Compound  Method  Shortest Ir(adsorbate)–Ir(surface) bond length [Å]  Shortest interfacial C–Ir bond, adsorbate C to surface Ir [Å]  Longest intra-adsorbate C-H bond length [Å]  Longest intra-adsorbate Ir-C bond length [Å]  max. C-C bond length (adsorbate) [Å]
Ir(CH$_2$CCH$_2$)* on Ir(211)  rev-vdW-DF2  2.59  2.01  1.10  2.20  1.48